First-principles data

DFT (r2SCAN) predicts that Sr2Pb2Cu3CmO8 [P2/m, monoclinic] has an E_form of -1.87 eV/atom.

DFT (r2SCAN) gives NbVInC [P-3m1, trigonal] a relative change in magnetic moment per unit volumetric strain, (dM/M)/(dV/V) of 13.5 and a bulk modulus of 158 GPa.

DFT (r2SCAN) gives Ca3Pd8Sb [R3m] an optical dielectric constant (real part, 633 nm) of -4.7 and an imaginary part of the dielectric function at 633 nm of 18.

DFT (r2SCAN) predicts that LaAgIn [P-62m, hexagonal] has an absolute value of the nuclear quadrupole coupling constant of indium of 130 MHz and a max. NQR freq. (In) of 21.5 MHz.

DFT (r2SCAN) gives Ca2RhZrO6 [P2_1/c, monoclinic] a relative change in magnetic moment per unit volumetric strain, (dM/M)/(dV/V) of 0.13 and a bulk modulus of 176 GPa.

r²SCAN+U+rVV10 gives FeTe2O5Cl [P21/c] a Fe spin moment magnitude (with SOC) of 3.93 Bohr magnetons.

DFT (r2SCAN) predicts that YPt9Sn2 [P4/mmm, tetragonal] (remark: metallic, and in good metals electrons carry most of the heat) has a bulk modulus divided by modulus of rigidity of 3.11, a longitudinal speed of sound of 4.14 km s⁻¹, a S-wave velocity VS of 1.96 km s⁻¹, an average elastic wave velocity vm of 2.21 km s⁻¹, a Debye temperature of 258 K and a theoretical minimum κL of 0.69 W m-1 K-1.

hybrid DFT (HSE06) gives Ca2PtScO6 [P21/c] a calculated band gap of 0.54 eV.

DFT (r2SCAN) gives Li2UHf2Se6 [C2/m, monoclinic] an atomic volume of 23.3 Å3/atom.

DFT (r2SCAN) gives Sr3Ta2O8 [C2/c] a me*[010] of 2.2 m_0, a mn* at 10° to the bc-plane normal of 3.7 m_0 and an effective mass of electrons at an angle of 10° to the crystallographic c axis of 4.8 m_0.

r²SCAN+rVV10 gives C14H10O10 [P-1, triclinic] a m*_DOS (electrons) of 3.0 m_0, an effective density of states for electrons at room temperature of 1.3e+20 per cm³, an energy difference between the first and second conduction bands of 0.86 eV, a hole effective mass of 4.4 m_0, a valence band DOS mass of 6.9 m_0 and an effective DOS Nv (T = 300 K) of 4.5e+20 per cm³.

r²SCAN shifted to the HSE06 gap+SOC predicts that FrBiS2 [R-3m, rhombohedral] has an ordinary refractive index at 589 nm of 3.74 and a refractive index n in the crystallographic c direction at λ = 589 nm of 3.18.

r²SCAN+SOC gives NaZnUN3 [P2_1/m, monoclinic] a VB spin splitting of 0.00 meV, a spin-splitting parameter α of the valence band of 0.00 eV Å, a spin-orbit-induced spin splitting in the conduction band of 0.00 meV and a CB spin-splitting coefficient α of 0.00 eV Å.

r²SCAN+U shifted to the HSE06 gap predicts that CrAmO3 [Pnma, orthorhombic] has a lowest photon energy with direct absorption coefficient α_dir ≥ 1 μm⁻¹ of 2.81 eV, a calculated onset energy in excess of the band gap Eg of 0.00 eV, a lowest photon energy with direct absorption coefficient α_dir ≥ 10 μm⁻¹ of 3.06 eV, a coefficient of direct absorption for 589 nm light of 0.00 per μm and a limiting efficiency of a 0.5-micrometre-thick solar cell based on the direct absorption spectrum of 6.9 %.

DFT (r2SCAN) gives CuFeO [P4/nmm, tetragonal] a localised surface plasmon Q factor (−ε1/ε2) for 633 nm light of 0.01, a solar absorptivity of the opaque material of 50 %, a luminous transmittance of a 10 nm thick film of 34 %, a hyperbolic bandwidth of 0.00 eV and an avg. Im ε_inter for λ from 800 to 2500 nm of 27.

r²SCAN+rVV10 predicts that Mg2CdZn2Te5 [I-4m2, tetragonal] has a mean Bader atomic volume of magnesium of 7.5 Å³, a mean Bader atomic volume of cadmium of 24.2 Å³, a mean Bader atomic volume of zinc of 17.3 Å³ and a mean Bader atomic volume of tellurium of 48.2 Å³.

r²SCAN shifted to the HSE06 gap predicts that BiAl(PO4)2 [C2/m, monoclinic] has a static refractive index n(0) of 1.82, an electronic contribution to the dielectric constant of 3.31, a n(589 nm) of 1.85, a long-wavelength Δn of 0.066, a birefringence at a wavelength of 589 nm of 0.068 and an Abbe coefficient of 43.

DFT (r2SCAN) predicts that FrPdF3 [Pm-3m] has an energy offset ΔE to the next same-spin valence band of 0.00 eV.

DFT (r2SCAN) gives La2Ni3Zn [Fmmm, orthorhombic] a mean Bader atomic volume of lanthanum of 22.4 Å³, a mean Bader atomic volume of nickel of 18.9 Å³ and a mean Bader atomic volume of zinc of 18.4 Å³.

DFT (r2SCAN) gives Y3IrPd2Sn3 [P-62m, hexagonal] an interband part of Im ε(ω) at a photon energy of 0.5 eV of 14, an interband part of Im ε(ω) at a photon energy of 0.75 eV of 8.5, an interband part of Im ε(ω) at a photon energy of 1 eV of 10, an interband part of Im ε(ω) at a photon energy of 1.25 eV of 17, an interband part of Im ε(ω) at a photon energy of 1.5 eV of 25 and an interband part of Im ε(ω) at a photon energy of 2 eV of 17.

DFT (r2SCAN) gives Sc6CoAs2 [P-62m, hexagonal] an E_form of -0.80 eV/atom.

DFT (r2SCAN) predicts that CaMgAu4Sn2 [R-3m, rhombohedral] has an unscreened plasma frequency of 5.04 eV, a r.m.s. Fermi speed of 8.16 ×10⁵ m/s, a ρλ of 16.4 ×10⁻¹⁶ Ω m², an ωp,min of 4.57 eV, an ωp,max of 5.26 eV and a resistivity–mean free path product along the best axis of 15.1 ×10⁻¹⁶ Ω m².

r²SCAN+U+rVV10 gives Rb4FeTeCl12 [P4/mmm] a Fe spin moment magnitude (with SOC) of 4.00 Bohr magnetons and a total spin magnetic moment with spin-orbit coupling of 4.03 μB per formula unit.

DFT (r2SCAN) gives K6TcF12 [P-1, triclinic] an energy offset ΔE to the next same-spin valence band of 0.04 eV and an energy distance to the opposite-spin VBM of 0.06 eV.